## SnSi₅ (Cmc2₁)
HSEsol results
calculated VBM–CBM gap: 0.75 eV

## TiGeO₄ (I-4m2), biaxial ε∥ = +1.2%, (001) plane
PBEsol results
lowest zone-center optical phonon frequency (negative if imaginary): 178.6 1/cm
lattice thermal conductivity at 300 K, averaged over x, y and z: 19.63 W/m·K
c-axis component of the lattice thermal conductivity tensor at 300 K: 16.07 W/m·K

## WTi₅ (R32)
PBEsol results
calculated VBM–CBM gap: 0.00 eV

## ordered In₀.₅Ga₀.₅Se (R3m)
RS-DDH+SOC results
calculated direct band gap: 1.355 eV

## titanium orthosilicate (Pnc2)
rMS-RPBEl results
CBM effective mass: 2.33 m0

## BaMgPt2Al (I-4m2)
SCAN results
mean density of states in a window of roughly ±0.2 eV centred on EF: 0.436 states/eV per atom

## PdCu (C2/m), same cell size and shape as PdAu
PBEsol results
mean density of states in a window of roughly ±0.2 eV centred on EF: 0.707 states/eV per atom
mean carrier speed at the Fermi energy: 3.561 10⁵ m/s

## L12 TiIr₃, under an applied pressure of 10 GPa
CHGNet 0.3.0 (machine-learned potential) results
lowest zone-center optical phonon frequency (negative if imaginary): 79.62 1/cm